Calculated properties

- FeB, (010) film, about 7 Å thick, with Co for the outermost Fe: r2SCAN meta-GGA density of states within about 0.2 eV of the Fermi level 0.481 states/eV per atom, spin polarisation near the Fermi level -54.71 %, largest spin moment on one atom 1.925 μB